Computed values

Q: What does r2SCAN+rVV10 give for a surface O atom (bonded to Zn and Ga, and to Si of the adsorbate; 0.4 Å below the adsorbate-free surface's top heavy atom) beside reacted SiH2(NEt2)2 (turned into C8H23N2Si (with H from the slab, on Ga and O)) on amorphous InGaZnO4 surface at a coverage of 6.9 OH per nm² (coverage 0.43 per nm²) (remark: one small patch, and a learned potential made the glass; the surface is metastable, as it has a lower form; other products may be lower)?
A: The O-Zn bond distance is 1.92 Å, the O-Ga bond distance is 2.08 Å and the d(O–Si_ads) is 1.66 Å.